Relaxed structures from a DFT study of N on O's site in Ta2O5 (C2/c)

They can include metastable forms and reference structures, such as a clean host or a free molecule. Learned potentials proposed many of the starting structures, and made any amorphous part.

A periodic cell (NO49Ta20, charge +7), relaxed in r2SCAN with forces of up to 0.58 eV/Å left:
70
Lattice="6.4114 -7.3006 0.0282 -7.7548 -2.4335 5.341 -5.068 -7.3006 -5.3974" pbc="T T T"
Ta -0.736 -13.505 -4.148
O -5.36 -6.817 -4.091
Ta -3.627 -6.006 -4.145
Ta -3.644 -10.943 -3.953
O -1.839 -14.976 -3.386
O -1.741 -10.1 -3.407
O -4.114 -9.317 -2.713
O -4.01 -4.847 -2.634
O -0.618 -12.6 -2.48
O -7.151 -9.99 -2.383
O -0.759 -7.766 -2.393
O -3.242 -11.753 -2.018
O 3.099 -9.463 -1.96
Ta -1.19 -4.844 -1.802
Ta -1.287 -11.072 -1.739
O 0.398 -10.236 -1.459
Ta -8.041 -8.501 -1.488
Ta -4.397 -13.246 -1.38
O -6.167 -12.594 -1.424
O -6.278 -7.699 -1.366
N -1.388 -7.859 -1.341
O 0.524 -5.172 -1.252
Ta 2.152 -6.135 -1.192
Ta 2.052 -11.046 -1.081
Ta -4.759 -8.711 -1.1
O -1.878 -8.974 -0.904
O -8.909 -11.852 -0.773
O -2.503 -14.132 -0.726
O 3.948 -7.012 -0.634
O -1.575 -6.847 -0.618
O -2.452 -4.434 -0.494
O -5.057 -14.803 -0.297
O -5.069 -10.245 -0.159
O 1.365 -7.594 -0.192
O -4.994 -5.248 -0.146
O 1.398 -2.647 -0.12
O -7.872 -14.383 0.119
O -1.506 -11.57 0.121
O -7.911 -9.411 0.169
O -1.472 -2.166 0.257
O -3.859 -7.805 0.443
O -10.405 -10.07 0.635
O -4.012 -12.548 0.692
O 2.472 -5.191 0.724
O -4.013 -2.808 0.725
Ta -2.09 -13.156 0.902
Ta -8.586 -11.041 0.896
O -6.872 -11.744 1.333
O -0.434 -9.15 1.256
O -6.833 -6.739 1.267
Ta -2.272 -8.709 1.38
Ta 1.352 -8.516 1.418
O -0.351 -4.309 1.44
Ta -2.153 -3.663 1.448
Ta -5.055 -6.094 1.522
Ta -5.124 -11.115 1.572
O -9.426 -7.778 1.794
O -3.147 -10.225 2.024
O -3.178 -5.239 2.017
O -5.651 -9.497 2.518
O 0.742 -6.976 2.507
O -5.736 -4.611 2.49
O -2.097 -7.616 2.796
O -8.657 -5.48 2.895
O -4.593 -7.032 3.28
O -4.73 -2.077 3.362
O -1.145 -10.267 3.913
Ta -2.793 -6.162 3.923
Ta -2.903 -11.027 4.044
Ta -5.819 -3.618 4.064

A periodic cell (NO49Ta20, charge +6, atomic moments summing to 0.8 μB), relaxed in r2SCAN with forces of up to 0.87 eV/Å left:
70
Lattice="6.4114 -7.3006 0.0282 -7.7548 -2.4335 5.341 -5.068 -7.3006 -5.3974" pbc="T T T"
Ta -0.747 -13.408 -4.071
O -5.363 -6.778 -4.053
Ta -3.632 -6.011 -4.12
Ta -3.679 -10.951 -3.986
O -1.776 -10.021 -3.374
O -1.779 -14.954 -3.345
O -4.255 -9.421 -2.814
O 2.303 -12.07 -2.654
O -0.698 -12.463 -2.465
O -7.163 -10.023 -2.412
O -0.541 -7.702 -2.431
O -3.271 -11.774 -2.028
O 3.111 -9.47 -1.934
N -1.525 -7.638 -1.723
Ta -1.137 -4.696 -1.747
Ta -1.396 -10.905 -1.628
O -6.141 -12.612 -1.455
Ta -7.876 -8.486 -1.479
Ta -4.379 -13.264 -1.367
O 0.331 -10.156 -1.39
O -6.103 -7.792 -1.286
Ta 2.189 -6.147 -1.18
O 0.534 -5.22 -1.207
Ta 1.993 -11.021 -1.103
Ta -4.528 -8.839 -1.081
O -1.74 -6.743 -0.89
O -8.877 -11.862 -0.82
O -2.466 -14.172 -0.722
O -2.469 -9.335 -0.714
O 3.985 -6.978 -0.611
O -2.511 -4.42 -0.525
O -5.038 -14.828 -0.285
O 1.442 -7.598 -0.15
O -5.083 -10.282 -0.14
O -5.03 -5.218 -0.143
O 1.442 -2.652 -0.141
O -7.847 -14.358 0.109
O -1.415 -11.653 0.167
O -7.88 -9.429 0.167
O -1.45 -2.19 0.232
O -3.903 -7.733 0.595
O -3.985 -12.566 0.696
O -10.363 -10.059 0.69
O 2.499 -5.192 0.73
O -4.003 -2.809 0.728
Ta -8.577 -11.075 0.847
Ta -8.472 -5.904 0.871
O -0.403 -9.146 1.219
O -6.86 -11.782 1.346
Ta -2.26 -8.804 1.307
O -6.823 -6.789 1.319
O -0.378 -4.353 1.331
Ta -2.18 -3.681 1.421
Ta 1.385 -8.523 1.461
Ta -5.014 -6.181 1.46
Ta -5.12 -11.159 1.602
O -9.433 -7.74 1.911
O -3.135 -10.27 2.042
O -3.176 -5.259 1.991
O -5.618 -9.523 2.531
O 0.755 -6.987 2.515
O -5.696 -4.638 2.481
O -2.093 -7.634 2.729
O -8.591 -5.385 2.883
O -4.599 -7.023 3.307
O -4.676 -2.08 3.367
O -1.097 -10.254 3.933
Ta -2.759 -6.227 3.864
Ta -5.753 -3.629 4.005
Ta -2.861 -10.966 4.065

A periodic cell (NO49Ta20, charge +3), relaxed in r2SCAN with forces of up to 0.29 eV/Å left:
70
Lattice="6.4114 -7.3006 0.0282 -7.7548 -2.4335 5.341 -5.068 -7.3006 -5.3974" pbc="T T T"
Ta -0.713 -13.449 -4.102
O -5.37 -6.851 -4.054
Ta -3.633 -10.978 -3.997
Ta -3.627 -6.041 -3.99
O -1.8 -14.953 -3.405
O -1.77 -10.081 -3.403
O -4.331 -9.448 -3.01
O 2.098 -11.91 -2.756
O -7.141 -9.923 -2.61
O -0.768 -7.527 -2.559
O -0.77 -12.469 -2.548
O -3.304 -11.815 -2.068
O 3.081 -9.251 -2.064
O -3.256 -6.956 -2.076
Ta -1.414 -10.948 -1.481
Ta -1.446 -6.036 -1.474
Ta -4.336 -13.363 -1.382
O -6.126 -12.662 -1.44
Ta -4.265 -8.499 -1.447
Ta -7.819 -8.447 -1.443
O -6.029 -7.744 -1.36
Ta 2.24 -10.751 -1.316
O 0.382 -10.357 -1.252
O 0.347 -5.377 -1.329
Ta 2.049 -6.207 -1.008
O -2.523 -14.226 -0.755
O -2.439 -9.377 -0.762
O -8.837 -11.816 -0.696
O 3.96 -6.963 -0.676
O -2.583 -4.547 -0.68
O -4.981 -9.97 -0.273
O -4.999 -14.824 -0.193
O 1.403 -7.752 -0.185
O 1.461 -2.741 -0.2
O -7.843 -14.356 0.13
O -1.496 -11.862 0.126
O -7.838 -9.443 0.097
O -1.414 -7.02 0.1
O -1.464 -2.14 0.051
O -3.898 -7.699 0.487
O -4.039 -12.459 0.611
O -10.354 -10.059 0.586
O -3.966 -2.818 0.633
O 2.436 -5.287 0.704
Ta -2.018 -8.535 1.149
Ta -8.505 -10.951 1.222
O -6.963 -6.878 1.16
Ta -8.664 -6.014 1.153
Ta -2.056 -3.56 1.212
Ta -4.939 -10.881 1.301
O -0.341 -4.393 1.288
O -6.711 -11.575 1.381
O -0.314 -9.309 1.375
Ta 1.458 -8.619 1.53
N -4.628 -5.214 1.602
Ta -5.232 -7.202 1.676
O -3.125 -10.053 1.944
O -9.585 -7.605 1.956
O -3.267 -5.047 2.027
O -5.534 -9.105 2.391
O 0.713 -7.037 2.457
O -5.433 -4.509 2.458
O -2.265 -7.52 2.696
O -8.576 -5.114 2.769
O -4.582 -2.062 3.354
O -4.724 -6.96 3.532
Ta -2.697 -10.849 3.857
O -0.94 -10.207 3.988
Ta -2.804 -6.095 3.971
Ta -5.58 -3.64 4.152

A periodic cell (NO49Ta20, charge +4, atomic moments summing to 0.8 μB), relaxed in r2SCAN with forces of up to 0.59 eV/Å left:
70
Lattice="6.4114 -7.3006 0.0282 -7.7548 -2.4335 5.341 -5.068 -7.3006 -5.3974" pbc="T T T"
Ta -0.709 -13.466 -4.089
Ta -3.639 -10.978 -3.989
O -5.364 -6.856 -4.046
Ta -3.648 -5.988 -3.961
O -1.808 -14.968 -3.407
O -1.766 -10.082 -3.409
O -4.322 -9.436 -3.029
O 2.085 -11.876 -2.773
O -7.141 -9.922 -2.628
O -0.765 -7.529 -2.552
O -0.774 -12.474 -2.545
O -3.309 -11.814 -2.078
O 3.099 -9.223 -2.073
O -3.256 -6.939 -2.076
Ta -1.416 -10.944 -1.49
Ta -4.261 -8.491 -1.46
Ta -1.445 -6.025 -1.485
Ta -4.327 -13.376 -1.387
O -6.118 -12.673 -1.424
Ta -7.812 -8.458 -1.446
O -6.032 -7.754 -1.378
Ta 2.24 -10.704 -1.327
O 0.378 -10.344 -1.268
O 0.359 -5.383 -1.342
Ta 2.04 -6.23 -0.967
O -2.515 -14.237 -0.761
O -2.443 -9.366 -0.763
O -8.848 -11.831 -0.691
O 3.961 -6.958 -0.683
O -2.598 -4.535 -0.692
O -4.977 -9.964 -0.283
O -4.991 -14.837 -0.203
O 1.397 -7.785 -0.191
O 1.461 -2.759 -0.223
O -1.463 -2.116 0.045
O -7.838 -14.366 0.148
O -1.492 -11.86 0.119
O -7.841 -9.466 0.093
O -1.42 -6.997 0.103
O -3.919 -7.681 0.487
O -4.021 -12.474 0.598
O -10.361 -10.055 0.608
O -3.988 -2.846 0.621
O 2.427 -5.298 0.709
Ta -2.013 -8.515 1.133
O -6.93 -6.88 1.132
Ta -8.638 -6.013 1.144
Ta -8.463 -10.964 1.243
Ta -2.049 -3.532 1.182
Ta -4.908 -10.901 1.273
O -0.346 -4.388 1.279
O -6.685 -11.595 1.395
O -0.325 -9.314 1.374
Ta 1.444 -8.627 1.546
Ta -5.248 -7.303 1.716
N -4.63 -5.187 1.697
O -3.131 -10.042 1.934
O -9.574 -7.598 1.953
O -3.301 -5.008 2.073
O -5.561 -9.127 2.388
O 0.708 -7.043 2.445
O -5.48 -4.496 2.413
O -2.277 -7.513 2.692
O -8.57 -5.108 2.759
O -4.592 -2.095 3.346
O -4.727 -6.964 3.524
Ta -2.687 -10.834 3.835
O -0.918 -10.209 3.971
Ta -2.789 -6.113 3.993
Ta -5.574 -3.598 4.279

A periodic cell (NO119Ta48, charge +4, atomic moments summing to 0.8 μB), relaxed in r2SCAN:
168
Lattice="-12.8228 0 -0.0563 -3.7247 7.3006 -10.7666 -3.7247 -7.3006 -10.7666" pbc="T T T"
O -17.815 -0.335 -20.891
O -7.785 0.477 -20.18
O -10.588 -0.341 -19.545
O -13.139 0.303 -19.037
O -15.979 -0.269 -18.729
O -12.068 -2.071 -18.189
O -18.485 0.306 -18.222
Ta -10.235 -1.175 -17.59
Ta -16.662 1.205 -17.641
Ta -6.673 -1.264 -17.516
O -8.431 -0.504 -17.494
O -14.915 1.95 -17.508
Ta -13.154 1.189 -17.41
O -17.64 -2.098 -16.892
O -11.306 0.349 -16.88
O -17.809 2.721 -16.817
O -7.332 -2.695 -16.286
O -13.795 -0.306 -16.332
O -16.635 0.252 -16.05
O -10.23 -2.156 -16.032
O -10.235 2.702 -15.991
O -6.303 -0.399 -15.589
O -12.728 -2.778 -15.501
O -12.798 2.089 -15.494
Ta -17.225 -1.273 -14.984
O -9.307 0.398 -14.958
Ta -17.269 3.784 -14.999
Ta -10.868 -3.67 -14.913
Ta -11.043 1.269 -14.92
O -15.563 2.948 -14.865
O -9.077 -4.303 -14.764
O -15.507 -1.99 -14.791
Ta -13.794 3.706 -14.751
Ta -7.258 -3.722 -14.748
Ta -13.723 -1.251 -14.733
Ta -7.645 -0.065 -14.363
N -7.013 2.083 -14.418
O -11.951 -0.346 -14.164
O -11.918 4.526 -14.188
O -5.51 -2.761 -14.144
O -5.688 2.273 -14.048
O -7.94 -1.857 -13.662
O -14.45 0.282 -13.681
O -7.852 2.785 -13.718
O -14.442 5.179 -13.657
O -14.427 -4.602 -13.641
O -17.337 -5.133 -13.381
O -10.892 -2.684 -13.35
O -4.649 -0.212 -13.399
O -17.285 4.655 -13.39
O -10.905 2.153 -13.322
O -7.038 -4.446 -12.777
O -13.406 -2.088 -12.799
O -13.407 2.805 -12.83
O -6.989 5.23 -12.79
O -7.106 0.339 -12.575
Ta -11.57 3.702 -12.254
Ta -11.575 -6.063 -12.217
Ta -5.139 -3.648 -12.191
O -16.21 -2.91 -12.153
Ta -11.572 -1.215 -12.221
O -16.229 1.925 -12.19
O -9.742 4.334 -12.201
Ta -5.154 6.134 -12.19
O -9.798 -5.353 -12.121
Ta -14.433 -3.645 -12.073
O -9.767 -0.538 -12.098
Ta -5.154 1.2 -12.114
Ta -14.42 1.255 -12.127
Ta -14.434 6.136 -12.058
Ta -8.029 -6.041 -12.032
Ta -7.974 3.754 -11.9
Ta -8.088 -1.359 -11.677
O -12.599 -4.516 -11.469
O -12.593 0.352 -11.516
O -12.572 5.232 -11.498
O -6.197 -2.119 -11.399
O -6.166 2.762 -11.432
O -15.124 -0.268 -11.044
O -8.658 2.151 -10.958
O -15.073 4.581 -11
O -15.119 -5.109 -10.928
O -8.78 -2.884 -10.9
O -8.682 7.033 -10.939
O -11.56 2.737 -10.677
O -11.578 -7.018 -10.64
O -5.16 -4.603 -10.618
O -11.567 -2.173 -10.645
O -5.146 0.219 -10.58
O -5.169 5.13 -10.639
O -14.067 2.062 -10.165
O -7.679 -5.233 -10.075
O -14.078 -2.761 -10.125
O -7.679 4.529 -10.127
O -7.698 -0.402 -10.02
Ta -12.204 1.23 -9.6
Ta -12.238 6.069 -9.551
Ta -5.826 -6.104 -9.506
Ta -12.264 -3.659 -9.537
Ta -15.08 -1.186 -9.471
O -10.441 0.507 -9.473
Ta -5.759 3.629 -9.49
O -10.464 5.363 -9.462
Ta -15.12 -6.098 -9.374
O -10.497 -4.418 -9.379
O -4.01 -1.98 -9.365
Ta -5.776 -1.301 -9.433
O -4.022 2.888 -9.437
Ta -15.058 3.605 -9.439
Ta -8.694 1.276 -9.319
Ta -8.712 6.127 -9.335
Ta -8.728 -3.795 -9.205
O -13.288 -5.19 -8.766
O -13.241 -0.336 -8.829
O -6.826 2.093 -8.781
O -13.263 4.517 -8.822
O -6.83 -2.817 -8.735
O -9.33 -2.167 -8.256
O -2.934 0.29 -8.275
O -9.358 2.742 -8.26
O -2.98 5.102 -8.308
O -2.968 -4.646 -8.111
O -12.252 -2.672 -7.97
O -12.23 2.154 -8
O -5.842 -5.158 -7.916
O -5.811 -0.293 -7.905
O -5.83 4.617 -7.945
O -14.74 -2.022 -7.502
O -14.742 2.779 -7.461
O -8.364 -4.548 -7.367
O -8.321 0.366 -7.421
Ta -12.809 -1.083 -6.939
Ta -12.902 3.639 -6.879
Ta -6.451 -3.65 -6.803
O -11.069 -0.437 -6.772
Ta -6.485 1.254 -6.822
O -11.133 4.375 -6.769
Ta -2.802 -3.464 -6.702
Ta -9.282 -1.204 -6.68
Ta -2.939 1.226 -6.694
O -4.707 1.952 -6.747
Ta -9.359 3.697 -6.652
O -4.666 -3.038 -6.623
O -7.495 -2.088 -6.098
O -13.904 0.37 -6.145
O -7.502 2.792 -6.089
O -10.035 -2.683 -5.58
O -3.587 -0.27 -5.558
O -10.013 2.172 -5.567
O -12.929 -2.114 -5.351
O -12.915 2.7 -5.292
O -6.493 0.292 -5.248
O -2.638 -2.799 -4.731
O -8.992 -0.341 -4.734
O -2.608 2.09 -4.722
Ta -13.54 1.181 -4.182
O -5.386 -1.922 -4.055
Ta -7.16 -1.207 -4.136
O -11.785 0.484 -4.079
Ta -3.632 -1.186 -3.956
Ta -10.002 1.21 -3.995
O -1.767 -0.339 -3.395
O -8.178 2.096 -3.405
O -4.277 0.309 -2.855
O -7.169 -0.27 -2.555
O -9.677 0.357 -2.041
O -12.478 -0.462 -1.377
O -2.453 0.368 -0.698

A periodic cell (NO49Ta20, charge +4, net moment 1 μB), relaxed in HSE06 with forces of up to 0.71 eV/Å left:
70
Lattice="6.4114 -7.3006 0.0282 -7.7548 -2.4335 5.341 -5.068 -7.3006 -5.3974" pbc="T T T"
Ta -0.715 -13.462 -4.099
Ta -3.634 -10.969 -3.98
O -5.368 -6.822 -4.049
Ta -3.646 -5.98 -3.954
O -1.808 -14.959 -3.402
O -1.763 -10.073 -3.4
O -4.309 -9.443 -3.003
O 2.099 -11.879 -2.759
O -7.153 -9.915 -2.651
O -0.786 -12.466 -2.567
O -0.781 -7.521 -2.575
O -3.306 -11.822 -2.084
O 3.094 -9.233 -2.078
O -3.261 -6.945 -2.078
Ta -1.413 -10.95 -1.493
Ta -7.812 -8.464 -1.455
Ta -1.45 -6.032 -1.488
Ta -4.315 -13.38 -1.378
O -6.113 -12.705 -1.422
Ta -4.255 -8.496 -1.447
O -6.031 -7.784 -1.376
Ta 2.246 -10.709 -1.329
O 0.385 -10.376 -1.266
O 0.352 -5.413 -1.34
Ta 2.037 -6.238 -0.967
O -2.51 -14.244 -0.752
O -2.441 -9.373 -0.752
O -8.847 -11.839 -0.686
O 3.957 -6.968 -0.679
O -2.602 -4.539 -0.685
O -4.965 -9.96 -0.263
O -4.977 -14.828 -0.181
O 1.403 -7.776 -0.174
O 1.475 -2.749 -0.201
O -1.474 -2.122 0.024
O -7.855 -14.372 0.125
O -1.501 -11.871 0.101
O -7.855 -9.47 0.072
O -1.439 -7.006 0.086
O -3.93 -7.682 0.493
O -4.017 -12.464 0.595
O -10.363 -10.049 0.596
O -3.988 -2.837 0.612
O 2.421 -5.291 0.694
Ta -2.018 -8.509 1.132
Ta -8.637 -6.012 1.143
Ta -8.464 -10.96 1.235
O -6.919 -6.859 1.15
Ta -2.05 -3.521 1.171
Ta -4.903 -10.896 1.279
O -0.343 -4.353 1.278
O -6.685 -11.564 1.388
O -0.327 -9.281 1.377
Ta 1.447 -8.625 1.554
Ta -5.249 -7.308 1.718
N -4.615 -5.191 1.721
O -3.131 -10.036 1.943
O -9.575 -7.592 1.961
O -3.305 -5.001 2.077
O -5.559 -9.117 2.388
O -5.456 -4.508 2.426
O 0.724 -7.05 2.469
O -2.289 -7.503 2.676
O -8.584 -5.098 2.742
O -4.592 -2.102 3.339
O -4.731 -6.972 3.51
Ta -2.69 -10.837 3.829
O -0.919 -10.241 3.973
Ta -2.785 -6.117 3.986
Ta -5.572 -3.604 4.282

A periodic cell (NO49Ta20, charge +4, net moment 1 μB), relaxed in DD-RSH-CAM with forces of up to 0.70 eV/Å left:
70
Lattice="6.4114 -7.3006 0.0282 -7.7548 -2.4335 5.341 -5.068 -7.3006 -5.3974" pbc="T T T"
Ta -0.722 -13.458 -4.107
Ta -3.627 -10.967 -3.972
O -5.373 -6.788 -4.047
Ta -3.643 -5.978 -3.948
O -1.809 -14.95 -3.395
O -1.759 -10.064 -3.39
O -4.291 -9.454 -2.981
O 2.117 -11.88 -2.75
O -7.167 -9.905 -2.673
O -0.801 -12.456 -2.588
O -0.8 -7.512 -2.595
O -3.304 -11.832 -2.09
O 3.091 -9.235 -2.084
O -3.265 -6.953 -2.083
Ta -1.411 -10.956 -1.498
Ta -7.815 -8.471 -1.463
Ta -1.458 -6.037 -1.494
Ta -4.309 -13.385 -1.368
O -6.111 -12.74 -1.421
Ta -4.251 -8.503 -1.439
O -6.032 -7.818 -1.374
Ta 2.249 -10.709 -1.328
O 0.389 -10.403 -1.268
O 0.345 -5.448 -1.335
Ta 2.039 -6.24 -0.968
O -2.506 -14.253 -0.743
O -8.845 -11.847 -0.679
O -2.439 -9.382 -0.742
O 3.953 -6.977 -0.674
O -2.603 -4.537 -0.683
O -4.96 -14.819 -0.161
O -4.951 -9.953 -0.245
O 1.418 -7.766 -0.157
O 1.493 -2.738 -0.178
O -1.489 -2.128 0.004
O -7.87 -14.382 0.106
O -1.513 -11.885 0.083
O -7.868 -9.478 0.054
O -1.46 -7.014 0.07
O -3.94 -7.687 0.495
O -4.013 -12.456 0.591
O -10.362 -10.044 0.585
O -3.989 -2.832 0.604
O 2.418 -5.286 0.681
Ta -2.024 -8.504 1.128
Ta -8.637 -6.013 1.138
Ta -8.467 -10.954 1.228
O -6.916 -6.845 1.168
Ta -2.053 -3.514 1.159
Ta -4.897 -10.893 1.283
O -0.341 -4.318 1.276
O -6.685 -11.528 1.388
O -0.328 -9.245 1.378
Ta 1.45 -8.622 1.559
Ta -5.247 -7.306 1.723
N -4.596 -5.188 1.742
O -3.132 -10.029 1.95
O -9.578 -7.585 1.97
O -3.303 -4.99 2.087
O -5.549 -9.107 2.391
O -5.434 -4.517 2.446
O 0.743 -7.06 2.491
O -2.309 -7.492 2.659
O -8.601 -5.088 2.722
O -4.592 -2.107 3.332
O -4.735 -6.977 3.505
Ta -2.692 -10.839 3.822
O -0.919 -10.275 3.973
Ta -2.788 -6.121 3.981
Ta -5.568 -3.611 4.283
